Y6As5Bi (C2/m), neutral interstitial H atom (H_i), periodic cell with 36 atoms by LDA → DOS near EF (about ±0.4 eV) 0.155 states/eV per atom
Cu2CoSiO5 (C2/m), Fe incorporated on the Co sublattice (FeCo), 1 out of 4 by r2SCAN → cell length a 9.399 angstrom, b 6.251 angstrom, unit-cell parameter c 7.969 angstrom, average distance from the impurity site to the 6 nearest atoms 2.096 angstrom, per-atom volume change ΔV/V0 0.446 %
Pt-In compound Pt3In7 (Im-3m), Cu incorporated on the In sublattice (CuIn) (4-fold site), 1 out of 28 by HSE06 → DOS near EF (about ±0.4 eV) 0.233 states/eV per atom
Zn3Al3AsP2S3 (Cm) by PBEsol → harmonic mean of the directional hole effective masses 0.331 m0, modulus of rigidity (Hill average) 39.22 GPa, Young's modulus E in the Hill approximation 100.9 GPa, max. Γ phonon freq. (computed cell) 454.5 cm⁻¹, ΔH_mix relative to ZnAlAsS (R3m) and ZnAlPS (R3m) 0.184 meV per atom, Poisson's ratio (Voigt–Reuss–Hill average) 0.286